First-principles data

[r2SCAN meta-GGA] La3RuAl3Ge2 (P-62m): ε_1 at 633 nm = 14, imaginary permittivity ε″ at 633 nm = 20
[r2SCAN meta-GGA] La2Rh4PtAs3 (P-4m2): ε_1 at 633 nm = 0.47, imaginary permittivity ε″ at 633 nm = 19
[r2SCAN meta-GGA] ZrNbCu (P4/nmm): ε_1 at 633 nm = 2.6, imaginary permittivity ε″ at 633 nm = 26
[r2SCAN meta-GGA] ScCoIrAl (F-43m): ε_1 at 633 nm = 0.73, imaginary permittivity ε″ at 633 nm = 13
[r2SCAN meta-GGA] ZrTi2Ru3 (P4/mmm): ε_1 at 633 nm = 18, imaginary permittivity ε″ at 633 nm = 34
[r2SCAN meta-GGA] RhAg2Au8 (C2/m): ε_1 at 633 nm = -15, imaginary permittivity ε″ at 633 nm = 15
[r2SCAN meta-GGA] YGaSi (P63/mmc): ε_1 at 633 nm = -6.7, imaginary permittivity ε″ at 633 nm = 30
[r2SCAN meta-GGA] YPt4Au (F-43m): ε_1 at 633 nm = 4.7, imaginary permittivity ε″ at 633 nm = 18
[r2SCAN meta-GGA] HoRhGe (Pnma): ε_1 at 633 nm = 5.8, imaginary permittivity ε″ at 633 nm = 13
[r2SCAN meta-GGA] SrAu5In2 (Immm): ε_1 at 633 nm = -13, imaginary permittivity ε″ at 633 nm = 17
[r2SCAN meta-GGA] Rh5CuZn6 (Immm): ε_1 at 633 nm = -3.4, imaginary permittivity ε″ at 633 nm = 21
[r2SCAN meta-GGA] ScCuSi2 (Cmcm): ε_1 at 633 nm = -1.5, imaginary permittivity ε″ at 633 nm = 21